When Zn–S bond oxidation in Zn(OH)(H$_2$O)$_2$-SH (ZnS cluster model) by aqueous Br$_2$ (explicit solvation by 3 extra waters, 1 molar etchant, oxidation in more than one elementary step) is calculated with B3LYP-D4/C-PCM (remark: this method missed its lab check; the metal has fewer neighbors than in many solids, so may react far more easily than its film; the metal may hold too few waters; ωB97M-V's barriers on metals are below measured ones), the Gibbs energy rise at 25 °C (between the two points that set ωB97M-V's barrier) is 51.8 kJ/mol. We ran HSE06 hybrid DFT on the Ti-Na pair (Ti$_\text{Mg}$–Na$_\text{Mg}$) in MgO (space group Fm-3m, #225) (charge 0, spin 1/2, about Cs symmetry, nucleus: Na with 6 O at 2.19 to 2.24 Å, part of the defect, 2.97 Å from the atom with the most spin) (remark: the isotropic part lacks core polarization) and found that its principal ²³Na hyperfine value (smallest in size) is -0.96 MHz, its principal ²³Na hyperfine value (middle in size) is -1.03 MHz and its principal ²³Na hyperfine value (largest in size) is 1.44 MHz. We ran r²SCAN+rVV10 on a shorted capacitor of tetragonal (P4mm) PbZr0.5Ti0.5O3 (001) between TiN(001) electrodes (17 cation planes thick, ending in PbO, ordered alloy, rock-salt TiN strained to fit the film, abrupt single-domain model, planes counted from the interface that the polarization points away from) (remark: not checked against measurements; the electrode is strained by up to 5.5%) and found that its density of states at the Fermi level in cation plane 7 is 2.4e-05 per eV per cation, its density of states at the Fermi level in cation plane 8 is 6.5e-06 per eV per cation, its density of states at the Fermi level in cation plane 9 is 1.2e-05 per eV per cation, its density of states at the Fermi level in cation plane 10 is 4.2e-06 per eV per cation, its density of states at the Fermi level in cation plane 11 is 0.00010 per eV per cation and its density of states at the Fermi level in cation plane 12 is 7.5e-05 per eV per cation. We ran r²SCAN on HSE06 geometries on C on Al's site next to Zn on Al's site in α-Al2O3 (space group R-3c) (charge +3, spin 3/2, about C3 symmetry, nucleus: O with 3 Al at 1.86 to 1.94 Å, with the most spin, mean of 3 alike) (remark: a state with opposed spins is lower; the ground state is unsure; in a test radical the isotropic part was over 25% off the all-electron value) and found that its isotropic ¹⁷O hyperfine coupling a is -29.2 MHz and its axial ¹⁷O hyperfine coupling b (A∥ = a + 2b) is -37.1 MHz. We ran transition-state theory on r²SCAN+rVV10 on an individual Sn atom on the (110) surface of W (remark: this method missed its lab check on barriers) and found that its rate per path of hopping in the easiest direction (25 °C) is 14000 s⁻¹, its rate per path of hopping in the easiest direction (100 °C) is 610000 s⁻¹, its rate per path of hopping in the easiest direction (250 °C) is 4.6e+07 s⁻¹ and its rate per path of hopping in the easiest direction (400 °C) is 5e+08 s⁻¹. We ran rev-vdW-DF2 on r²SCAN+rVV10 geometries on one Kr atom in phosphosilicate glass (P/Si molar ratio 0.125, simulated as Si$_{32}$P$_4$O$_{74}$) (at one cell's bottleneck, in a ring of 9 Si, 1 P and 10 O atoms, centred 1.37 Å from the nearest atom of the undisturbed glass, closest contact Kr to O 2.73 Å) (remark: not checked against measurements; the glass is a bond-switching model) and found that its barrier to permeation (highest point of the easiest path through the glass, relative to the free gas) is 1.58 eV and its barrier to diffusion (highest point of the easiest path through the glass, relative to the lowest site) is 1.88 eV. We ran optB86b-vdW on r²SCAN geometries on Mn diffusing by the vacancy mechanism in TiAl$_3$ (space group I4/mmm, #139) (starting from Mn_Al + V_Al, lowest-energy pair with Mn moved to the Ti site) (remark: not checked against measurements; a lower, disordered structure isn't counted; an upper bound; activation energies built on it missed their lab check) and found that its migration barrier (within the (001) plane) is 0.93 eV, its upper bound on the migration barrier (in all three dimensions) is 1.38 eV and its top of the highest hop in which the guest moves (above the lowest guest-vacancy pair) is 0.85 eV. When the gas-phase protolysis Rh(MeCp)(chd) + N$_2$H$_4$ → Rh(NH$_2$NH)(chd) + MeCpH (MeCpH: 1-methylcyclopentadiene, chd: 1,3-cyclohexadiene) is calculated with transition-state theory with Eckart tunneling on ωB97M-V//ωB97X-D3(BJ) (remark: this method missed its lab check on rates), the log10 of the reaction probability per collision (100 °C, high-pressure limit) is -27.1, the log10 of the reaction probability per collision (200 °C, high-pressure limit) is -22.6, the log10 of the reaction probability per collision (300 °C, high-pressure limit) is -19.6 and the log10 of the reaction probability per collision (400 °C, high-pressure limit) is -17.4.